## tetragonal BiSb7O4S8 (I4mm)
HSE06+D3(BJ) results
remark: doubtful: it includes the strain energy of another functional's geometry
energy of mixing from Bi2OS2 and Sb2OS2 in the P4/nmm structure: -14.33 meV/atom